{"formula": "Th at the Σ5 symmetric tilt grain boundary on the (310) plane with [001] tilt axis in fcc Ir", "case": "most stable site, one solute atom per 0.94 nm²", "xc": "DFT (r2SCAN)", "solute-to-nearest-Ir distance for the Th solute [Å]": 2.84, "Bader charge of the thorium solute [e]": 1.91, "atomic volume of the Th solute (Voronoi) [Å^3]": 19.0}